First-principles data

ωB97X-D3(BJ) gives gaseous CoBr3⁺ (quartet, rearranged, cation of: cobalt tribromide) a shortest cobalt–bromine distance of 2.171 Å.